First-principles data

Formula  Space group  System  Theory  Energy relative to the unstrained structure [meV per atom]  ⟨σ_∥⟩ (tension positive) [GPa]
Ge2SiN4  #74  -2.25% biaxial (001) strain at constant perpendicular cell length  DFT-r2SCAN  19.60  -15.79